First-principles data

formula & symmetry & system & functional & remark & result \\
\hline
V$_4$GaC$_3$ & P6$_3$/mmc & - & PBEsol+DMFT & - & largest persistent d-electron local moment in the paramagnet 0.086 μ_B; largest instantaneous d-electron local moment 1.774 μ_B \\
Ga$_4$Al$_2$PSb$_5$ & P3m1 & $\mathrm{Ge_{Ga}}$ defect (site 4 of 4), on 1 of 12 sublattice sites & r2SCAN+rVV10 & doubtful & net spin magnetization integrated over the cell 0.310 μ_B; highest spin moment of any atom 0.036 μ_B \\
SrRuP (100) & P4/nmm & t$_{film}$ = 10.0 Å & r2SCAN+SOC & - & density of states within about 0.2 eV of the Fermi energy 0.700 states/eV per atom \\
Np2Ni2In & P4/mbm & (100) surface, 3.5 Å film & LDA+SOC & not the ground state & net magnetic moment μ 1.47 μB per atom \\